Computed values

With r2SCAN ΔSCF on r2SCAN+rVV10 geometries, we obtain for a surface Cu atom (bonded to 9 Cu, and to Si of the adsorbate; level with the adsorbate-free surface's top heavy atom; one of 2 alike) beside the adsorbed product of the step SiH2Cl* → SiH2* + Cl* (earlier: SiH2Cl2 dissociates at its bond to Cl) on bare Cu(111) surface (coverage 1.14 per nm²) (remark: its lab check passed, but had no case like this; the product may have lower forms) a Cu 2p3/2 BE (vs. EF, one-point calibration to experiment) of 932.99 eV, a Cu 2p3/2 CLS relative to the substrate component of 0.18 eV, an initial-state part of BE(Cu 2p3/2) − BE(substrate Cu 2p3/2) of 0.24 eV and a relaxation contribution to the Cu 2p3/2 chemical shift with respect to the substrate peak of -0.06 eV.